Computed values

Crystal  Case  Theory  Shortest adsorbate–surface Pd–Cu distance [angstrom]  Shortest adsorbate–surface O–Cu distance [angstrom]  Shortest adsorbate–surface C–Cu distance [angstrom]  Maximum change in C–O bond length upon adsorption [angstrom]  Maximum change in Pd–O bond length upon adsorption [angstrom]  Largest Δr(C–C) upon adsorption [angstrom]
bis(hexafluoroacetylacetonato)palladium adsorbed on bare Cu(111)  coverage 0.67 per nm², intact  r2SCAN+rVV10  2.80  2.06  2.09  0.114  0.088  0.053